Simulation summary

Formula, System, Theory, Remark, Work function φ [eV]
ZrSe2, "sheet, on the lattice of TiSe2", DFT (PBEsol), doubtful, 5.31
Ge1 In1 Sc1 Te4, 2D form, DFT (PBEsol), doubtful, 5.08
hafnium silicon telluride, "2D form, +0.5% biaxial strain in its plane", optB88-vdW, -, 5.01
carbon, "2D form, -1% uniaxial strain in its plane, at right angles to a shortest lattice vector", r2SCAN meta-GGA, -, 4.23
Se4 Sn1 Zr1, "2D form, on the lattice of TiSnSe4", r2SCAN meta-GGA, -, 5.79
Nb1 S1 Se1, 2D form, DFT (PBE), doubtful, 5.85
ReSSe, sheet, revPBE, doubtful, 4.04
Hf1 S2 Se2 Sn1, "2D form, +3% uniaxial strain in its plane, at right angles to a shortest lattice vector, other dimensions held", r2SCAN meta-GGA, doubtful, 6.14
NbMoS4, sheet, DFT (PBE), -, 6.01
Nb1 Se4 Sn1, 2D form, r2SCAN meta-GGA, -, 5.45
MoSSe, sheet, DFT (PBE), doubtful, 4.41
AuGaSSe, sheet, r2SCAN meta-GGA, doubtful, 4.77
Nb2 Pd1 S3 Se3, "2D form, +4.8% biaxial strain in its plane", r2SCAN meta-GGA, doubtful, 5.65
Se4 Sn1 Ti1, "2D form, +1% biaxial strain in its plane", DFT (PBE), -, 5.97
tin ditelluride, 2D form, MS2, -, 5.19
S1 Se1 Ta1, 2D form, DFT (PBEsol), doubtful, 5.01
vanadium ditelluride, 2D form, DFT-LDA, -, 4.87
Mo2 Se6 Zr1, 2D form, DFT (PBE), doubtful, 5.05
Mo1 Se4 Sn1, 2D form, DFT-LDA, -, 5.39
niobium ditelluride, 2D form, DFT (PBE), -, 4.93
Fe1 P1 Te2 Zr1, 2D form, DFT-LDA, doubtful, 4.89
Cr1 S1 Se1, 2D form, DFT (PBE), doubtful, 5.56
N1 Te2 Ti1 Zr1, 2D form, DFT (PBEsol), doubtful, 4.45
WReTe4, sheet, r2SCAN meta-GGA, -, 4.54